Crystal & Space group & System & Method & Remark & Result \\
\hline
4H-SiC & P6$_3$mc, no. 186 & B-C pair ($\mathrm{B_{Si}}$–$\mathrm{C_{Si}}$), in its lowest form at each charge & DFT-r2SCAN & not checked against measurements & relaxation volume ΔV$_{rel}$ of the +1 charge state, Fermi energy at the valence band edge -12.9 Å³; ΔV$_{rel}$ (q = +1, E$_F$ = E$_C$) -12.5 Å³; strain derivative of the defect formation energy, dE_f/dε, for biaxial tension in the (001) plane, q = +1, E$_F$ at the VBM 287 meV/%; dE_f/dε for uniaxial stress ∥ [100] (ε > 0 in tension, q = +1, E$_F$ = E$_{VBM}$, min. over orientations) 88 meV/%; formation energy change per unit tensile strain under [100] uniaxial stress, highest value over orientations, q = +1, E$_F$ at the valence band maximum 154 meV/% \\
amorphous SiO2 with 4.1 F per nm² & - & C atom (bonded to 3 H and C; one of 3 alike) of intact adsorbed (3-aminopropyl)triethoxysilane, coverage 0.69 per nm² & r2SCAN+rVV10 & one small patch, and a learned potential made the glass; the surface is metastable, as it has a lower form & bond distance R(C–H) 1.09 angstrom; d(C–C) 1.51 angstrom; z coordinate relative to the highest non-hydrogen atom of the slab without adsorbate 3.2 angstrom \\
initially bare Si(100), with buckled dimers (p(2×2)), then modified (added HF: 3.4 per nm²) & - & recoil ejection of H from the surface, kick along the outward normal to the H atom, which has 1 H-Si bond to the surface and lies 0.08 Å below the highest atom, 1.18 nm² cell at 0 K & PBEsol on r2SCAN geometries & the same calculation in r2SCAN missed its lab check on differences between elements' cohesive energies & single-point removal energy of neutral H with no geometry optimization 3.50 eV \\
bare (110)-oriented molybdenum surface & - & surface Mo atom (bonded to 10 Mo, and to 2 C of the adsorbate; 0.2 Å above the adsorbate-free surface's top heavy atom) beside intact adsorbed HfCp(NMe2)3, coverage 0.89 per nm² & r2SCAN ΔSCF on r2SCAN+rVV10 geometries & its lab check passed, but had no case like this; partly dissociated, with a bond stretched by over 18% & Mo 3d5/2 core-level binding energy relative to E$_F$ (calibrated against one experimental peak) 227.99 eV; binding energy offset of the molybdenum 3d5/2 photoemission peak from the substrate's own peak 0.10 eV; Mo 3d5/2 initial-state shift vs. the substrate line 0.25 eV; relaxation contribution to the Mo 3d5/2 chemical shift with respect to the substrate peak -0.15 eV \\
hydroxylated ($\bar{1}$11) facet of m-HfO$_2$ bearing 2.3 terminal and 2.3 bridging OH groups plus 2.3 adsorbed H$_2$O per nm² & - & O atom (bonded to Ru; one of 2 alike) of intact adsorbed RuO4, coverage 0.76 per nm² & HSE06 ΔSCF on r2SCAN+rVV10 geometries & its lab check passed, but had no case like this; a bond of the surface opens; less sure, as electrons probably drifted into a level that the hole pulls down & O 1s BE (vs. E$_{vac}$ of the adsorbate-free surface, one-point calibration to experiment) 536.24 eV; binding energy offset of the oxygen 1s photoemission peak from the substrate's own peak 1.51 eV \\
Zr$_2$Si & I4/mcm, no. 140 & Si randomly substituted for Zr, 6.2 per 100 lattice sites, or 9% of the Zr sites & r2SCAN on PBEsol geometries & - & approximate Zr share of the projected DOS at the Fermi level 92 %; approximate Si share of the projected DOS at the Fermi level 8 % \\
single Cr adatom at a square-microfacet (A-type) step on the Pt(111) surface & - & - & RPBE & the same calculation in r2SCAN+rVV10 missed its lab check on barriers & E$_a$ for hopping on the upper terrace 0.144 eV; energy barrier for hops parallel to the step, at its lower edge 0.606 eV; downhill hopping barrier across the step, from the upper edge 0.383 eV; Schwoebel barrier for hopping over the step edge (descent saddle less terrace saddle) 0.241 eV; step-descent barrier by exchange, from the upper step edge 0.208 eV; excess energy of the exchange-descent transition state over the terrace-diffusion transition state 0.066 eV \\
α-In$_2$Se$_3$-type Al$_2$Se$_3$ monolayer & - & uniform polarization reversal at fixed lattice, at the transition state & r2SCAN+rVV10 & not checked against measurements & closest Al–Se contact around 6-coordinate Al 2.42 angstrom; max d(Al-Se) for CN(Al) = 6 3.23 angstrom \\
[Bi(C$_2$H$_8$NO)(OH)(H$_2$O)$_5$]3+ + C$_2$H$_7$NO = [Bi(C$_2$H$_6$NO)(C$_2$H$_8$NO)(H$_2$O)$_4$]3+ + 2 H$_2$O (aqueous) & - & ligand, in any protonation state: ethanolamine & ωB97M-V/SMD//B3LYP-D4 with 12 explicit outer waters & this method missed its lab check; the method's mean absolute error on like measurements is 2.5 log units & log10 of the complex formation constant at 25 °C 6.1; standard free energy of reaction (ΔG°_r, 25 °C) -35.0 kJ mol⁻¹ \\
tetragonal rutile SnO$_2$ & - & Co substitutional on Sn ($\mathrm{Co_{Sn}}$), neutral, 1 unpaired electron, 1e20 defects/cm³ & HSE06 (partly with r2SCAN force constants) + T-matrix and Boltzmann transport & the same calculation in r2SCAN missed its lab check; leaves out scattering by the defect's spin or reorientation & average rate of phonon scattering by defects at 1.5 THz 0.48 ns⁻¹; average rate of phonon scattering by defects at 2 THz 1.6 ns⁻¹; average rate of phonon scattering by defects at 3 THz 15 ns⁻¹; average rate of phonon scattering by defects at 4 THz 48 ns⁻¹; average rate of phonon scattering by defects at 6 THz 79 ns⁻¹; average rate of phonon scattering by defects at 8 THz 82 ns⁻¹ \\
intermediate in the aqueous cleavage of the Si-Br bond of Si(SiH3)3-Br (a cluster model of silicon after a halogen's etch) by HF & - & 4 further explicit waters, etchant at 1 mol/L, associative path; at this point: adduct & ωB97M-V/SMD//B3LYP-D4 & - & Wiberg bond index of the Si–Br bond to the leaving group 0.27; intrinsic atomic orbital (IAO) charge on the Si center 0.42 e; intrinsic atomic orbital (IAO) charge of the departing bromine -0.68 e; Si–F Wiberg index for the newly created bond 0.44 \\
gas-phase silylation TS for MoO$_2$F$_2$ + Si$_2$Cl$_6$ → MoO$_2$(SiCl$_3$)F + SiCl$_3$F & - & singlet path & ωB97X-D3(BJ) & - & magnitude of the imaginary wavenumber 90 1/cm; molybdenum–silicon interatomic distance for the additional bond joining the reactants 2.77 angstrom; Mo-Si Mayer bond order (extra bond between the reactants) 0.30; molybdenum–chlorine interatomic distance for the additional bond joining the reactants 2.79 angstrom; Mo-Cl Mayer bond order (extra bond between the reactants) 0.31; Σq_Hirshfeld (atoms of reactant 1) -0.08 e \\
amorphous GaZnO_x (Ga/Zn = 1/1) & - & Ga atom (bonded to 4 O; 3.97 Å from the defect) at an O vacancy holding one H (charge -1; as H on metal; the missing O was bonded to 2 Ga and 1 Zn; nearest metals Ga at 1.9 Å, Zn at 2.1 Å, Ga at 2.6 Å, Zn at 3.0 Å and Zn at 3.1 Å) & HSE06 on r2SCAN geometries & such values missed their lab check; a learned potential made the glass; metals trap two of the electrons & ⁷¹Ga NMR quadrupolar coupling parameter C_Q 7.2 MHz \\
SiO$_2$/GaN system (polar GaN orientations) & - & N atom (bonded to 3 Ga at 1.93 to 1.98 Å and 1 Ge at 1.99 Å; bonded to the added Ge; 1.4 Å into the GaN from the interface at the Ga face (0001) of GaN) at a Ga dangling bond (backed by three N) with Ge in place of the Ga (charge 0; 0.4 Å into the GaN from the interface at the Ga face (0001) of GaN) in a stack & HSE06 ΔSCF & atoms' shifts narrowly missed their lab check; one small model of the interface & N 1s XPS chemical shift relative to the average binding energy inside defect-free GaN -0.45 eV \\
bare (0001)-oriented titanium surface & - & C atom (in C4H10NSi; bonded to 3 H and N; one of 2 alike) of reacted SiMe2(NMe2)2 (split into C4H10NSi (on Ti), 2 × H (on Ti) and C2H6N (on Ti)), coverage 0.84 per nm² & r2SCAN ΔSCF on r2SCAN+rVV10 geometries & not checked against measurements; other products may be lower; the hole is probably overscreened in this small cell; a charge-transfer final state, so the main line may lie higher & work-function-corrected C 1s BE shift (adsorbate-free surface Φ added) relative to C bonded to 3 H and N in gas-phase Me2Si(NMe2)2 -0.39 eV; final-state (screening) part of the C 1s shift (relative to C bonded to 3 H and N in gaseous SiMe2(NMe2)2, after adding the adsorbate-free surface's work function) -1.82 eV \\
zinc-blende CdS & - & Bi substitutional on S ($\mathrm{Bi_{S}}$) & DD-RSH-CAM & - & minimum Bi–Cd interatomic distance in charge state 0 2.76 angstrom; magnitude of the Bi displacement from its lattice site for defect charge 0 0.03 angstrom \\
substitutional gallium (Ga_Hf) near the interface in an amorphous HfO$_2$-on-InGa$_3$Zn$_2$O$_8$ stack, both layers amorphous & - & 1.5 Å into the amorphous HfO2 from interface 2, at a site bonded to 6 O & TASK & one site in one model; a metastable level in HSE06; includes a wider rearrangement of the stack; the same calculation in HSE06 missed its lab check & E(0/-1) − E$_V$, with E$_V$ of amorphous InGa$_3$Zn$_2$O$_8$ 0.47 eV \\
P63mc phase of GaN incorporating 1.2×10²¹ Al atoms per cm³ in place of 2.78% of its Ga atoms & - & periodic array of neutral dopants, at the undoped r2SCAN lattice, no spin-orbit coupling & HSE06 on r2SCAN geometries & not checked against measurements & root-mean-square matrix element for electron scattering by dopants, multiplied by the cell volume, at wavevector transfer 0.61 Å⁻¹ and 1.21 eV from the band edge 17 eV Å³ \\
Si/Ti-terminated Ti$_5$Si$_3$(0001) with O in a subsurface interstitial position & - & the most weakly bound atom of an adsorbed layer of 4.2 O atoms/nm² (2 per cell), with the others left on the surface, most stable site 2.15 to 4.3 Å deep & rev-vdW-DF2 & run without spin, though it may be magnetic & lowest of the three vibrational frequencies of O (host atoms fixed) 388 1/cm; middle of three vibrational eigenfrequencies with only the O atom free to move 399 1/cm; highest of the three O normal-mode frequencies in a rigid host 401 1/cm \\
amorphous mixed oxide of indium, gallium and zinc in the atomic proportions 1:3:2 & - & O atom (neighbours Ga at 1.84 Å (which has 4 O), Zn at 1.98 Å (4 O), Ga at 2.01 Å (5 O), Zn at 2.16 Å (5 O)), defect-free, quenched sample 6, 1 eV broadening, energy scale calibrated to ZnO's measured peak & r2SCAN with half a core hole & not checked against measurements; a learned potential made the glass & X-ray absorption cross-section σ at O K-edge peak 1 of 3 1.52 Mb; O K-edge XAS peak cross-section (peak 2 of 3) 0.66 Mb; peak absorption cross section σ$_{peak}$ at the oxygen K edge (3rd peak out of 3) 0.54 Mb \\
amorphous Ga$_2$O$_3$ & - & O atom (bonded to 3 Ga; 2.59 Å from the defect) at an O vacancy holding one H (charge -1; as H on metal; the missing O was bonded to 3 Ga; nearest metals Ga at 1.5 Å, Ga at 1.8 Å, Ga at 2.2 Å, Ga at 3.3 Å and Ga at 3.4 Å) & DFT-r2SCAN & not checked against measurements; a learned potential made the glass; metals trap two of the electrons; without the cell's charged background, about 0.2 eV higher per unit of positive charge; with the core hole its sign may differ & O 1s XPS binding energy shift (initial-state approximation) referenced to the mean of all O sites in the defect-free film -0.32 eV; initial-state O 1s core-level shift (CLS) from the same atom's binding energy in the pristine structure -0.09 eV \\
product complex of the gas-phase abstraction Pt(CH3)2(cod) + O → Pt(CH2)(CH3)(cod) + OH & - & triplet; cod: 1,5-cyclooctadiene & r2SCAN-D4//ωB97X-D3(BJ) & not checked against measurements & enthalpy at 298 K with respect to the infinitely separated reactants -132.5 kJ mol⁻¹ \\
bare (110)-oriented tungsten surface & - & surface W atom (bonded to H and 10 W, and to 2 C of the adsorbate; 0.1 Å above the adsorbate-free surface's top heavy atom) beside intact adsorbed (2,4-dimethylpentadienyl)(ethylcyclopentadienyl)ruthenium, coverage 0.88 per nm² & RPBE ΔSCF on r2SCAN+rVV10 geometries & its lab check passed, but had no case like this; partly dissociated, with a bond stretched by over 18% & W 4f7/2 core-level binding energy relative to E$_F$ (calibrated against one experimental peak) 31.46 eV; binding energy offset of the tungsten 4f7/2 photoemission peak from the substrate's own peak 0.07 eV \\
tetragonal polymorph of HfO$_2$ (P42/nmc) with cerium replacing 12.5% of the host cations & - & clamped to the polar phase's (111) plane at -2% biaxial strain, in its own lowest orientation, one quasi-random Hf28Ce4O64 cell & HSE06 on r2SCAN+rVV10 geometries & not checked against measurements; the tetragonal cell is distorted, and is tetragonal only on average & highest occupied level relative to that of the polar Pca2_1 film, aligned at the anions -0.10 eV; conduction band edge relative to that of the polar Pca21 film, with levels aligned at the anions -0.13 eV \\
transition state of the gas-phase abstraction WH2Cp2 + CF3 → WHCp2 + CHF3 & - & doublet path & ωB97X-D3(BJ) & - & breaking tungsten–hydrogen bond distance 1.72 angstrom; breaking-bond W-H MBO 0.81; length of the developing carbon–hydrogen bond 2.12 angstrom; Mayer bond order of the forming C-H bond 0.10 \\
Ta & Im$\bar{3}$m, no. 229 & vacancy-mediated vanadium diffusion on the Ta sublattice, path: the lowest for long-range travel & DFT-PBEsol & a rival form or path lies close; this method missed its lab check & lowest principal value of the migration dipole tensor, P$_{saddle}$ − ⟨P$_{ground}$⟩ with the ground state averaged over its orientations (positive when it dilates the lattice) 0.8 eV; middle eigenvalue of ΔP = P$_{saddle}$ − ⟨P$_{ground}$ state⟩, with ⟨ ⟩ the average over orientations (positive for lattice expansion) 2.9 eV; largest principal value of the saddle-point elastic dipole tensor relative to the orientationally averaged ground-state dipole tensor (positive for lattice expansion) 2.9 eV \\
amorphous mixed oxide of indium, gallium and zinc in the atomic proportions 5:1:3 & - & O atom (bonded to 4 In; 3.31 Å from the defect) at interstitial H (charge +1; as a hydroxyl; nearest metals In at 2.5 Å, In at 2.6 Å, Zn at 2.6 Å, In at 2.7 Å and Zn at 2.7 Å) & LAK on r2SCAN geometries & such values missed their lab check; a learned potential made the glass & ¹⁷O NMR quadrupolar coupling parameter C_Q -1.48 MHz \\
the gas-phase ion-pair formation e⁻ + Cu(acac)(NMe3) → Cu(acac)⁻ + NMe3⁺ + e⁻ & - & acac: acetylacetonato & PBE0-D3(BJ)//ωB97X-D3(BJ) & not checked against measurements & thermodynamic threshold (T = 0 K) 8.42 eV \\
otherwise hydrogen-terminated Ge(110) surface & - & reaction GeH3* + H* → GeH2* + H2(g) (elimination from an adsorbed fragment; the group's H leaves with the other site's H) at two bonded surface atoms (Ge-GeH3 and Ge-H), 1.36 nm² cell & HSE06-D3(BJ)//r2SCAN+rVV10 with a CCSD(T) cluster correction & not checked against measurements & ΔE‡ 2.21 eV \\
B1 MgO & - & B substitutional on Mg ($\mathrm{B_{Mg}}$), charge 0, C3v symmetry, local vibrational mode: the 2nd highest of 2, 2-fold degenerate & HSE06 at r2SCAN's lattice & its lab check passed, but had no case like this & ω$_{harm}$ 798 1/cm \\
zinc-blende ZnS(110), with one H2S for each top Zn, a third of them split into SH and H & - & band of the S-H stretch of weakly hydrogen-bonded SH bonded to three Zn (2 modes per cell), 1.2 nm² cell & DFT-PBEsol & - & harmonic band position averaged over modes with intensities as weights 2426 1/cm \\
ferroelectric orthorhombic (Pca2_1) ZrO$_2$ with 1.56% uncompensated oxygen vacancies (per O site) & - & (001) film at 0% biaxial strain, Zr32O63 cell, uniform polarization reversal with the polar and spacer layers swapping roles & HSE06 on r2SCAN+rVV10 geometries & not checked against measurements & ferroelectric switching barrier 41.3 meV per formula unit \\